First-principles data

RPBE//rev-vdW-DF2 gives the reaction HCOOH* → HCO* + OH* on Ru(0001) precovered with 0.6 cymene per nm² (1.59 nm² cell, cymene: p-cymene) (remark: the clean surface's cell may differ in width) a transition-state energy relative to that on the clean surface, both referenced to the gas phase of 0.14 eV.